First-principles data

Q: What does r2SCAN+rVV10 give for GeVTe₆ (C2/m)?
A: The mean spins with what they induce (V) is 1 μB.

Q: What does r2SCAN meta-GGA give for AgCrSnS₃ (Cmcm)?
A: The mean spins with what they induce (Cr) is 3 μB.

Task: estimate the r2SCAN meta-GGA result for Mg₁₄CoMnO₁₆ (P4/mmm).
Answer: mean spins with what they induce (Co) 2.94 μB and mean spins with what they induce (Mn) 4.95 μB

Q: What does r2SCAN+U give for MgCrP₂O₇ (C2)?
A: The mean spins with what they induce (Cr) is 4 μB.

Q: What does r2SCAN meta-GGA give for Ti₆ZnBi (Pm-3) (remark: With all its spins parallel, the crystal lies 3.4 meV per spin above this order in r2SCAN, which is far more than in the model. So its spins don't follow the model, and none of these values can be relied on)?
A: The mean spins with what they induce (Ti) is 0.85 μB.

Task: estimate the r2SCAN+U result for Ba₃CrTa₂O₉ (C2/m).
Answer: mean spins with what they induce (Cr) 4 μB

Task: estimate the r2SCAN meta-GGA result for Sr2AgIrO6 (P-1).
Answer: mean spins with what they induce (Ag) 0.50 μB and mean spins with what they induce (Ir) 2.49 μB

Task: estimate the r2SCAN meta-GGA result for K₂RuO₃(OH)₂ (P2₁2₁2₁).
Answer: mean spins with what they induce (Ru) 2 μB

Q: What does r2SCAN+U give for CoHPO₄·H₂O (R-3)?
A: The mean spins with what they induce (Co) is 3 μB.

Task: estimate the r2SCAN+U result for Ga₂AlCrO₆ (R3).
Answer: mean spins with what they induce (Cr) 3 μB

Q: What does r2SCAN meta-GGA give for GaRuO₄ (P2₁/c)?
A: The mean spins with what they induce (Ru) is 2.61 μB.

Q: What does r2SCAN+U give for InCrAsO₆ (P4₂nm)?
A: The mean spins with what they induce (Cr) is 2 μB.